Crystal	Space group	Functional	Result
Magnéli phase V5O9	-	r2SCAN+U	magnetization M 0.5 μB/atom
TiZr6As2	P-62m	r2SCAN	CIELAB lightness L* 81; a* -2; yellowness (b*) 12; C*_ab 12
Ga2AgS4	P-42m	r2SCAN	DOS at the Fermi level 0.58 per eV per atom
BiTe2	C2/m	r2SCAN+rVV10	bulk modulus −V(∂P/∂V) 21.0 GPa